Calculated properties

Calculations on CaGd2TlN in P4/mmm with r²SCAN yield a density ρ of 8.20 g/cc, a cohesion energy of 4.39 eV atom⁻¹ and a total DOS at the Fermi energy of 0.09 per eV per atom.

With r²SCAN, we obtain for NiAuSn2 in P-3m1, #164 a density ρ of 10.48 g/cc, a ΔE vs. competing phases of -27 meV per atom, a cohesion energy of 3.85 eV atom⁻¹ and a total DOS at the Fermi energy of 0.47 per eV per atom.

With r²SCAN, we obtain for HgAl2O4 in C2/m, #12 a density ρ of 6.95 g/cc, a ΔE vs. competing phases of -6 meV per atom and a cohesion energy of 5.20 eV atom⁻¹.

With GGA-PBE, we obtain for ferberite (FeWO4) in P2/c a density ρ of 7.48 g/cc and a cohesion energy of 6.07 eV atom⁻¹. In experiments on it, the density is 7.51 g/cm³ (ferberite, natural mineral).

With r²SCAN, we obtain for CuReO4 in I-4, #82 a density ρ of 3.82 g/cc, a ΔE vs. competing phases of 37 meV per atom and a cohesion energy of 5.20 eV atom⁻¹. Experimentally, CuReO4 (phase not stated) has a density of 5.7 g/cm³.

Calculations on LiSrCoO3 in P4/mmm, #123 with r2SCAN+U yield a density ρ of 4.67 g/cc and a total DOS at the Fermi energy of 0.073 per eV per atom.

Calculations on Au2ZnAl in P4/mmm, #123 with GGA-PBE yield a density ρ of 10.71 g/cc, a ΔE vs. competing phases of 143 meV per atom, a cohesion energy of 2.83 eV atom⁻¹ and a total DOS at the Fermi energy of 0.30 per eV per atom.

Calculations on K2Si3Cl14 in Pm, #6 with r2SCAN+rVV10 yield a density ρ of 1.88 g/cc, a ΔE vs. competing phases of 48 meV per atom and a cohesion energy of 3.44 eV atom⁻¹.

With GGA-PBE, we obtain for Gd4Mg3Au9 in Pm-3m, #221 a density ρ of 12.05 g/cc, a ΔE vs. competing phases of 33 meV per atom, a cohesion energy of 3.65 eV atom⁻¹ and a total DOS at the Fermi energy of 0.61 per eV per atom.

Calculations on BaPbF6 in R-3m, #166 with r²SCAN yield a density ρ of 6.00 g/cc, a ΔE vs. competing phases of 12 meV per atom and a cohesion energy of 4.22 eV atom⁻¹.

With r2SCAN+rVV10, we obtain for NaAuCl2 in C2/m, #12 a density ρ of 4.87 g/cc and a cohesion energy of 3.07 eV atom⁻¹.

Calculations on Ga3O3(PO4) in R3m, #160 with r²SCAN yield a density ρ of 4.81 g/cc, a ΔE vs. competing phases of -2 meV per atom and a cohesion energy of 5.10 eV atom⁻¹. In the lab, it shows a density of 4.807 g/cm³ (single crystal, 293 K, X-ray density, single-crystal XRD).

Calculations on CsNaSe in P4/nmm, #129 with r2SCAN+rVV10 yield a density ρ of 3.96 g/cc, a ΔE vs. competing phases of -53 meV per atom and a cohesion energy of 2.88 eV atom⁻¹.

Calculations on RuAsP in Pmn2_1, #31 with r²SCAN yield a density ρ of 7.30 g/cc, a ΔE vs. competing phases of 6 meV per atom and a cohesion energy of 4.75 eV atom⁻¹. As measured, RuAsP (loellingite, Pnnm) has a density of 7.41 g/cm³ (298 K).

Calculations on Pb3WO6 in R3, #146 with r²SCAN yield a density ρ of 9.41 g/cc, a ΔE vs. competing phases of 58 meV per atom and a cohesion energy of 5.04 eV atom⁻¹.

With r2SCAN+U, we obtain for CeCdF6 in P2_1/m, #11 a density ρ of 5.98 g/cc and a ΔE vs. competing phases of -6 meV per atom.

With GGA-PBE, we obtain for Be(H2PO2)(OH) in I212121 a density ρ of 1.31 g/cc, a ΔE vs. competing phases of 65 meV per atom and a cohesion energy of 4.34 eV atom⁻¹.

Calculations on K2BiNbO6 in Amm2, #38 with r²SCAN yield a density ρ of 5.71 g/cc, a ΔE vs. competing phases of 42 meV per atom and a cohesion energy of 4.74 eV atom⁻¹.

Calculations on NaRu2P2 in I4/mmm, #139 with r²SCAN yield a density ρ of 6.15 g/cc, a ΔE vs. competing phases of -154 meV per atom, a cohesion energy of 4.79 eV atom⁻¹ and a total DOS at the Fermi energy of 0.47 per eV per atom.

With GGA-PBE, we obtain for BaCaCdSb2 in Cmc21 a density ρ of 5.25 g/cc, a ΔE vs. competing phases of -42 meV per atom and a cohesion energy of 2.88 eV atom⁻¹.

Calculations on Ba2NiSbO6 in Fm-3m, #225 with r2SCAN+U yield a density ρ of 6.89 g/cc and a total DOS at the Fermi energy of 0.52 per eV per atom.

Calculations on BaZnSi in P6_3/mmc, #194 with GGA-PBE yield a density ρ of 4.71 g/cc, a ΔE vs. competing phases of -41 meV per atom, a cohesion energy of 2.91 eV atom⁻¹ and a total DOS at the Fermi energy of 0.283 per eV per atom.

Calculations on LaMnAgGe2 in I-4m2, #119 with r²SCAN yield a density ρ of 7.27 g/cc, a cohesion energy of 4.11 eV atom⁻¹ and a total DOS at the Fermi energy of 0.381 per eV per atom.

With r²SCAN, we obtain for Ni3Bi2Se2 in R-3m a density ρ of 9.39 g/cc, a ΔE vs. competing phases of 80 meV per atom, a cohesion energy of 3.52 eV atom⁻¹ and a total DOS at the Fermi energy of 0.44 per eV per atom. In the lab, Ni3Bi2Se2 (Bi2Ni3S2 type (parkerite), C2/m) shows a density of 9.21 g/cm³ (single crystal, X-ray density, X-ray diffraction).